DFT results

At the DD-RSH-CAM level, Ir on In's site in ZnInGaO4 in R3m (remark: the carriers may be the host's own; a charge may not be stable; a further charge may be stable) shows a most positive thermodynamically stable charge state of 4 e.

At the r2SCAN+rVV10 with HSE06 band edges level, interstitial C in trigonal Te in P3121 (remark: a lower state may be missing; a charge may not be stable; this method missed its lab check) shows a most positive thermodynamically stable charge state of 2 e and a q_min (lowest stable charge state) of -2 e.

At the hybrid DFT (HSE06) level, Ge_W defect in a free-standing 2H-WS2 monolayer shows a maximum stable defect charge q_max of 1 e and a q_min (stable charge states) of -2 e.

At the hybrid DFT (HSE06) level, As on Cd's site in zinc-blende CdS in F-43m (remark: a further charge may be stable) shows a most positive thermodynamically stable charge state of 3 e and a q_min (lowest stable charge state) of 0.00 e.

According to DD-RSH-CAM, S_As in CuAu-ordered AlAs2Ga in P-4m2, #115 (alloy with an ordered atomic arrangement) (remark: this method missed its lab check) has a most positive thermodynamically stable charge state of 1 e and a q_min (lowest stable charge state) of 0.00 e.

At the dielectric-dependent range-separated hybrid r2SCAN level, Se-substitutional I in freestanding ML 1T-PtSe2 shows a maximum stable defect charge q_max of 1 e and a q_min (stable charge states) of -1 e.

According to DD-RSH-CAM, Na_Si in diamond cubic Si in Fd-3m, #227 has a most positive thermodynamically stable charge state of 1 e.

At the DD-RSH-CAM level, N_i in zinc-blende GaSb in F-43m, #216 (remark: a further charge may be stable; a lower state may be missing; this method missed its lab check) shows a most positive thermodynamically stable charge state of 0.00 e and a q_min (lowest stable charge state) of -1 e.

According to r2SCAN with HSE06 band edges, Pd on Hf's site in monoclinic HfO2 in P21/c (remark: a further charge may be stable) has a most positive thermodynamically stable charge state of 0.00 e and a q_min (lowest stable charge state) of -4 e.

At the r2SCAN with HSE06 band edges level, Br on O's site in hexagonal La2O3 in P-3m1 (on the 1a site with 6 La + 6 O neighbours at a mean 2.94 Å) (remark: a lower state may be missing; a further charge may be stable; this method missed its lab check) shows a most positive thermodynamically stable charge state of 1 e.

According to hybrid DFT (HSE06), N_O in tetragonal perovskite BaO3Ti (at the 2c position, 2 × Ti at ⟨d⟩ = 1.99 Å) (remark: the perfect host is probably unstable at 0 K; a further charge may be stable; not checked against measurements) has a most positive thermodynamically stable charge state of 5 e and a q_min (lowest stable charge state) of -1 e.

At the DD-RSH-CAM level, H_i in 4H-CSi (remark: a lower state may be missing; this method missed its lab check) shows a most positive thermodynamically stable charge state of 1 e and a q_min (lowest stable charge state) of -1 e.

At the DD-RSH-CAM level, Ag_i in polar orthorhombic O2Zr (remark: a further charge may be stable; a lower state may be missing; the carriers may be the host's own; this method missed its lab check) shows a most positive thermodynamically stable charge state of 3 e and a q_min (lowest stable charge state) of -1 e.

At the r2SCAN+rVV10 with HSE06 band edges level, Zr_Al in AlAs4In3 in P-43m, #215 (alloy with an ordered atomic arrangement) (remark: this method missed its lab check) shows a most positive thermodynamically stable charge state of 1 e and a q_min (lowest stable charge state) of 0.00 e.

At the r2SCAN with HSE06 band edges level, Cu_i in zinc-blende GaP in F-43m, #216 (remark: a lower state may be missing) shows a most positive thermodynamically stable charge state of 1 e and a q_min (lowest stable charge state) of 0.00 e.

According to hybrid DFT (HSE06), P_Hf in HfO4Zr in Cmmm, #65 (remark: this method missed its lab check) has a most positive thermodynamically stable charge state of 1 e and a q_min (lowest stable charge state) of -1 e.

At the hybrid DFT (HSE06) level, Cr_i in tellurobismuthite (Bi2Te3) (remark: a lower state may be missing; a further charge may be stable; this method missed its lab check) shows a most positive thermodynamically stable charge state of 2 e and a q_min (lowest stable charge state) of 0.00 e.

At the DD-RSH-CAM level, Al_i in 3R-MoS2 (remark: a charge may not be stable; a lower state may be missing; this method missed its lab check) shows a most positive thermodynamically stable charge state of 3 e.

At the hybrid DFT (HSE06) level, O_N in beta-N4Si3 (at the 2c position, 3 × Si at ⟨d⟩ = 1.73 Å) (remark: this method missed its lab check) shows a most positive thermodynamically stable charge state of 1 e and a q_min (lowest stable charge state) of -1 e.

At the r2SCAN with HSE06 band edges level, Fe_Ta in N5Ta3 in Cmcm, #63 (at the 4c position, 6 × N at ⟨d⟩ = 2.08 Å) (remark: a further charge may be stable; this method missed its lab check) shows a most positive thermodynamically stable charge state of 4 e.

According to r2SCAN with HSE06 band edges, B_Si in GeSi3 in P-4m2, #115 (ordered alloy, 1c site with 4 Si nearest neighbors at an average distance of 2.36 Å) (remark: this method missed its lab check) has a most positive thermodynamically stable charge state of 0.00 e and a q_min (lowest stable charge state) of -1 e.

According to DD-RSH-CAM, La_Zn in zinc-blende SeZn (remark: this method missed its lab check) has a most positive thermodynamically stable charge state of 1 e and a q_min (lowest stable charge state) of 0.00 e.

According to r2SCAN with HSE06 band edges, H_i in Aurivillius-phase Bi2O9SrTa2 in Cmc2_1, #36 (remark: a lower state may be missing; a charge may not be stable; a further charge may be stable) has a most positive thermodynamically stable charge state of 1 e and a q_min (lowest stable charge state) of -1 e.

According to r2SCAN with HSE06 band edges, Sb_Si in β-MoSi2 in P6_222, #180 (remark: a further charge may be stable; this method missed its lab check) has a most positive thermodynamically stable charge state of 1 e and a q_min (lowest stable charge state) of 0.00 e.

According to DD-RSH-CAM, Cr_Nb in ferroelectric LiNbO3 (remark: a charge may not be stable; this method missed its lab check) has a most positive thermodynamically stable charge state of 1 e and a q_min (lowest stable charge state) of -3 e.

At the hybrid DFT (HSE06) level, P_Te in zinc-blende TeZn (remark: not checked against measurements) shows a most positive thermodynamically stable charge state of 0.00 e and a q_min (lowest stable charge state) of -1 e.

According to hybrid DFT (HSE06), interstitial P in GeAsSe in Pnna (remark: a lower state may be missing; the guest may have taken a host atom's site; a charge may not be stable; a further charge may be stable; this method missed its lab check) has a most positive thermodynamically stable charge state of 3 e.

At the hybrid DFT (HSE06) level, Re on Sn's site in rutile SnO2 in P42/mnm shows a most positive thermodynamically stable charge state of 3 e and a q_min (lowest stable charge state) of 0.00 e.

At the r2SCAN with HSE06 band edges level, P_i in bixbyite Dy2O3 (remark: a lower state may be missing) shows a most positive thermodynamically stable charge state of 5 e and a q_min (lowest stable charge state) of -3 e.

At the hybrid DFT (HSE06) level, monolayer puckered GeSe (free-standing) containing Ga_Ge shows a maximum stable defect charge q_max of 1 e and a q_min (stable charge states) of -1 e.

At the DD-RSH-CAM level, Si_Se in As2Se3 in C2/m, #12 (4i Wyckoff site, 3 As neighbours, mean distance 2.64 Å) (remark: a further charge may be stable; this method missed its lab check) shows a most positive thermodynamically stable charge state of 0.00 e and a q_min (lowest stable charge state) of -2 e.

At the hybrid DFT (HSE06) level, P on Si's site in FeSi-type RuSi in P213 (remark: a further charge may be stable; this method missed its lab check) shows a most positive thermodynamically stable charge state of 1 e and a q_min (lowest stable charge state) of 0.00 e.